compound; case; theory; remark; C_Q(¹⁷O) [MHz]
amorphous In-Ga-Zn oxide (In:Ga:Zn = 4:1:1); "O atom (bonded to 4 In; to 3 In without the defect; 3.08 Å from the defect) at an O vacancy holding one H (charge +1; as H on metal; the missing O was bonded to 3 In; nearest metals In at 2.1 Å, In at 2.2 Å, In at 2.9 Å, In at 3.7 Å and In at 3.7 Å)"; HSE06 on r2SCAN geometries; "such values missed their lab check; a learned potential made the glass"; -2.58